Within r²SCAN, CsCa(N3)3·H2O (P-1, #2) is found to have a DOS effective mass md* of the conduction band of 4.4 m_e, a conduction band effective density of states Nc at 300 K of 2.3e+20 cm⁻³, an energy separation to the next conduction band of 0.18 eV, an effective mass (holes) of 7.1 m_e, a hole density-of-states effective mass of 7.1 m_e and an effective density of states in the valence band at 300 K of 4.7e+20 cm⁻³.
TiP2O6F2 (P-3m1, #164) was studied in r2SCAN+rVV10, where its hole effective mass in the ab plane equals 1.4 m_e.
RbAg2AsS4 (I-42m, #121) was studied in r2SCAN+SOC, where its spin splitting of the valence band equals 0.00 meV and its conduction-band spin splitting Δc equals 0.00 meV.
Within r2SCAN+rVV10, KTlWSe4 (P21/m, #11) is found to have a K-site Vzz of -1.14 ×10²¹ V/m², a η of the EFG at K of 0.85, an absolute value of eQV_zz/h at the potassium nucleus of 1.66 MHz, a highest-frequency K NQR line of 0.927 MHz, a Tl-site Vzz of 1.12 ×10²¹ V/m² and a η of the EFG at Tl of 0.32.